First-principles data

Compound, Symmetry, Theory, net magnetic moment μ [μB/atom]
TiMnAu4Zn2, P4/mmm, mBEEF, 0.60